Calculated properties

Li2TlMgSbSe4 [R3m] by r²SCAN+rVV10 => volume 24 Å³ per atom